First-principles data

AgFeO6Se2 (Pna21, #33) / HSE06 / electronic permittivity 3.97 / refractive index 1.99 / birefringence 0.111 / reflectance below the gap 0.110 / electronic polarisability 16.8 Å³ per formula unit
AsIrTe (P213, #198) / HSE06 / electronic permittivity 15.6 / refractive index 3.94 / birefringence 0.000 / reflectance below the gap 0.355 / electronic polarisability 11.8 Å³ per formula unit